Measurements on unstrained AlAs (F-43m) find a band gap of 2.2 eV (298 K). We ran DFT (PBEsol) on aluminum arsenide (+3% uniaxial strain along [110], other dimensions held) and found that its calculated bandgap is 1.2 eV. When Zn3InAlS6 (space group R3) is calculated with HSE06 hybrid DFT, the calculated bandgap is 3.2 eV.